DFT results

monoclinic In2Li2SiSe6 in Cc, monoclinic by LAK => heat of formation -0.91 eV/atom
orthorhombic Au3Y in Pmmn, orthorhombic by optB86b-vdW => heat of formation -0.76 eV/atom